DFT results

Crystal	Symmetry	Case	Theory	Remark	Result	experiment
Sc$_{2}$TiNbGe$_{2}$	P-4m2, #115	-	HSE06	without LO-TO splitting	highest Γ-point phonon frequency 314 cm^-1	-
Ac$_{4}$N$_{2}$O$_{2}$BrCl	Cm, #8	-	HSE12	-	calculated band gap 2.98 eV	-
MoSiGe	P3212	-	PET-MAD-S 1.6 (machine-learned potential)	without LO-TO splitting	highest Γ-point phonon frequency 350 cm^-1	-
TiRuAl$_{2}$	F-43m, #216	-	r²SCAN	-	lowest ω$_{opt}$(Γ) (< 0 if imaginary) 193.8 cm^-1; lattice thermal conductivity at 300 K, averaged over x, y and z 14.86 W/m-K; mean κ$_{lat}$ of the monoisotopic crystal at T = 300 K 15.33 W/m-K	-
In5P4As	I-4	-	PBEsol+SOC	-	calculated direct band gap 0.255 eV	-
HfTe2	P63mc	+2% biaxial strain in the (0001) plane	rVV10	without LO-TO splitting	highest Γ-point phonon frequency 168 cm^-1	-
InGa5PSb5	Pmm2	-	HSE06	doubtful: it includes the strain energy of another functional's geometry	enthalpy of formation -0.24 eV per atom	-
AlInGa₂S₄Se₂	P1	+0.8% uniaxial strain along [010]	GLLB-SC	-	calculated band gap 1.78 eV	-
BaO	P6$_{3}$/mmc, #194	-	HSE06	-	calculated band gap 3.48 eV	BaO (rocksalt, Fm-3m): band gap = 4.0 eV
AgMg$_{5}$	P-62m, #189	-	HSE06	-	enthalpy of formation -0.07 eV per atom	-
Be5Pt	F-43m	+1.12% shear strain between [001] and [110]	r²SCAN	-	mean NN distance 2.217 angstrom; smallest first-neighbour distance of beryllium 2.093 angstrom; maximum first-shell bond length around beryllium 2.596 angstrom	-
half-Heusler HfPtGe	-	under biaxial strain of +0.8% in the (111) plane	PBEsol	-	V/N 19.2 Å3/atom	-
NbWS$_{4}$	P2/m, #10	-	GFN1-xTB (tight binding)	-	V/N 15.7 Å3/atom	-
Mg$_{2}$Zn$_{3}$S$_{2}$SeTe$_{2}$	Cm, #8	-	PET-OMat-S (machine-learned potential)	-	aggregate shear-wave velocity V$_{S}$ 2.307 km s⁻¹; Debye temperature from elastic constants 259.8 K	-
Al$_{4}$SbAs$_{3}$	P-43m, #215	-	PBEsol	-	calculated band gap 0.65 eV	-
InCrO2	R-3m	-	optB88-vdW	doubtful	spin polarization around the Fermi energy 63.63 %	-